hexagonal zinc selenide, (10-10) plane strained biaxially by -1.5%
functional: WC
energy relative to the unstrained structure: 3.326 meV/atom
mean in-plane stress (negative in compression): -1.591 GPa

orthorhombic SrSc2O4 (strontium scandate) [Ama2, no. 40], +1% (010) biaxial strain, out-of-plane dimension fixed
functional: MACE-MPA-0 (machine-learned potential)
energy relative to the unstrained structure: 1.266 meV/atom
mean in-plane stress (negative in compression): 1.125 GPa

cubic AlCo7 [Fm-3m, no. 225], ε_[001] = -0.75%, uniaxial
functional: PET-OMat-S (machine-learned potential)
energy relative to the unstrained structure: 0.155 meV/atom
uniaxial stress σ (positive in tension): -0.660 GPa

cubic perovskite HgCsF3, (111) plane strained biaxially by -3.6%
functional: DFT (LDA)
energy relative to the unstrained structure: 9.676 meV/atom
mean in-plane stress (negative in compression): -2.220 GPa

monoclinic ordered CaTiSn0.5Si0.5O5 [C2, no. 5], (010) plane strained biaxially by +0.75%
functional: r2SCAN+D3(BJ)
energy relative to the unstrained structure: 0.880 meV/atom
mean in-plane stress (negative in compression): 1.521 GPa

In4Ga3P3As4 [R3m], +1.5% uniaxial strain along [0001]
functional: DFT (PBEsol)
energy relative to the unstrained structure: 1.900 meV/atom
uniaxial stress σ (positive in tension): 1.651 GPa

tetragonal AlCuMg2Se4 [I-42m, no. 121], (100) plane strained biaxially by -3%
functional: DFT (PBEsol)
energy relative to the unstrained structure: 7.987 meV/atom
mean in-plane stress (negative in compression): -1.840 GPa

monoclinic Al4GaInN3P3 [Cm, no. 8], ε_[100] = -1.5%, uniaxial
functional: DFT (PBEsol)
energy relative to the unstrained structure: 1.711 meV/atom
uniaxial stress σ (positive in tension): -2.300 GPa

InSb (indium antimonide), ε_[001] = +2.4%, uniaxial
functional: PET-OMat-S (machine-learned potential)
energy relative to the unstrained structure: 1.822 meV/atom
uniaxial stress σ (positive in tension): 0.708 GPa

AuCl [I41/amd], +1.5% biaxial strain in the (001) plane
functional: DFT (PBEsol)
energy relative to the unstrained structure: 0.643 meV/atom
mean in-plane stress (negative in compression): 0.350 GPa

tetragonal Hg3La2Sr [P4/mmm, no. 123], +1.5% [100]/[001] shear strain
functional: PET-MAD-S 1.6 (machine-learned potential)
energy relative to the unstrained structure: 0.540 meV/atom
σ_shear: 0.348 GPa

triclinic ordered BaTeSe0.5S0.5 [P1, no. 1], (001) plane strained biaxially by -2.4%
functional: PET-OMat-S (machine-learned potential)
energy relative to the unstrained structure: 7.182 meV/atom
mean in-plane stress (negative in compression): -1.240 GPa

tetragonal CdAs2 (cadmium diarsenide) [I4122, no. 98], (110) plane strained biaxially by -1.5%
functional: optPBE-vdW
energy relative to the unstrained structure: 3.628 meV/atom
mean in-plane stress (negative in compression): -1.390 GPa

tetragonal Ag2CdI4 (silver cadmium iodide) [I-42m, no. 121], (100) plane strained biaxially by +2.4%
functional: DFT (PBEsol)
energy relative to the unstrained structure: 1.917 meV/atom
mean in-plane stress (negative in compression): 0.340 GPa

rhombohedral Al6InN7 [R3m, no. 160], uniaxially strained by +1% along [0001], zero transverse strain
functional: SevenNet-0+D3(BJ) (machine-learned potential)
energy relative to the unstrained structure: 1.410 meV/atom
uniaxial stress σ (positive in tension): 4.017 GPa

CuAu-ordered Ga0.5Al0.5As, (100) plane strained biaxially by -0.75%
functional: GFN1-xTB (tight binding)
energy relative to the unstrained structure: 0.923 meV/atom
mean in-plane stress (negative in compression): -0.870 GPa

zincblende boron nitride, +4.5% [110]/[001] shear strain
functional: CHGNet 0.3.0+D3(BJ) (machine-learned potential)
energy relative to the unstrained structure: 9.622 meV/atom
σ_shear: 11.98 GPa

tetragonal PbLaO2Br [I4mm, no. 107], (001) plane strained biaxially by -1%
functional: DFT (r2SCAN)
energy relative to the unstrained structure: 1.744 meV/atom
mean in-plane stress (negative in compression): -1.258 GPa

cubic InIrFeHf [F-43m, no. 216], (110) plane strained biaxially by -1.2%
functional: hybrid DFT (HSE06)
energy relative to the unstrained structure: 6.279 meV/atom
mean in-plane stress (negative in compression): -5.380 GPa

YScIn2N4 [Pmm2], -2% uniaxial strain along [001]
functional: DFT (PBEsol)
energy relative to the unstrained structure: 4.634 meV/atom
uniaxial stress σ (positive in tension): -5.912 GPa

cubic InAuTi [F-43m, no. 216], +3% (001) biaxial strain, out-of-plane dimension fixed
functional: DFT (r2SCAN)
energy relative to the unstrained structure: 27.01 meV/atom
mean in-plane stress (negative in compression): 6.629 GPa

orthorhombic Ge2N2O [Imm2, no. 44], +1.6% (001) biaxial strain, out-of-plane dimension fixed
functional: DFT (LDA)
energy relative to the unstrained structure: 5.146 meV/atom
mean in-plane stress (negative in compression): 3.917 GPa

triclinic HgAgNaGeSSe3 [P1, no. 1], (010) plane strained biaxially by +2%
functional: DFT (PBEsol)
energy relative to the unstrained structure: 1.813 meV/atom
mean in-plane stress (negative in compression): 0.580 GPa

tetragonal ordered Sc0.2Al0.8N [I-4m2, no. 119], ε_[100] = -0.75%, uniaxial
functional: DFT (PBEsol)
energy relative to the unstrained structure: 0.554 meV/atom
uniaxial stress σ (positive in tension): -2.034 GPa

MgAgAs-type SnAuSc, uniaxially strained by -3% along [001], zero transverse strain
functional: PET-OMat-S (machine-learned potential)
energy relative to the unstrained structure: 8.546 meV/atom
uniaxial stress σ (positive in tension): -4.128 GPa

rhombohedral ordered Sn0.25Ge0.75 [R3m, no. 160], (0001) plane strained biaxially by +1.5%
functional: GFN1-xTB (tight binding)
energy relative to the unstrained structure: 4.202 meV/atom
mean in-plane stress (negative in compression): 1.675 GPa

orthorhombic ordered Ba0.5Ca0.5Mo2O4 [Amm2, no. 38], ε_[001] = +2.4%, uniaxial
functional: PET-OMat-S (machine-learned potential)
remark: doubtful: it relaxed to a cell whose proportions differ from the given one's by over 8%
energy relative to the unstrained structure: 3.569 meV/atom
uniaxial stress σ (positive in tension): 3.508 GPa

rhombohedral GeBi2Te4 [R-3m, no. 166], ε_[1-100] = -0.75%, uniaxial
functional: r2SCAN+rVV10
energy relative to the unstrained structure: 0.342 meV/atom
uniaxial stress σ (positive in tension): -0.440 GPa

InGaS2 [R3m], +1% uniaxial strain along [0001]
functional: r2SCAN+D3(BJ)
energy relative to the unstrained structure: 0.225 meV/atom
uniaxial stress σ (positive in tension): 0.295 GPa

rhombohedral InK2CsCl6 [R3, no. 146], (0001) plane strained biaxially by +1%
functional: DFT (LDA)
energy relative to the unstrained structure: 0.569 meV/atom
mean in-plane stress (negative in compression): 0.294 GPa

Ba2BiNbO6 [R-3], -1% biaxial strain in the (0001) plane
functional: DFT (PBEsol)
energy relative to the unstrained structure: 2.193 meV/atom
mean in-plane stress (negative in compression): -2.257 GPa

tetragonal AgSr2LiO4 [P4/mmm, no. 123], ε_[001] = +1.5%, uniaxial
functional: AM05
energy relative to the unstrained structure: 1.544 meV/atom
uniaxial stress σ (positive in tension): 2.352 GPa